## RuSbS (P21/c), (001) surface, 11.5 Å film
HSE06 results
calculated band-gap energy: 0.00 eV

## In2PAs, (11-20)-oriented film, approximately 10 Å thick, {110} in cubic notation, with gallium replacing the outermost indium
RPBE results
electronic density of states near the Fermi level (within about 0.2 eV): 0.546 states/eV per atom

## Ti3Nb2N5 (Immm), (001) surface, 15.2 Å film
LDA (VWN) results
remark: doubtful: it includes the strain energy of another functional's geometry
surface energy: 3.02 J/m^2

## ZrTi3Si4 (#6)
r2SCAN results
remark: doubtful: it includes the strain energy of another functional's geometry
ΔH_f: -0.82 eV per atom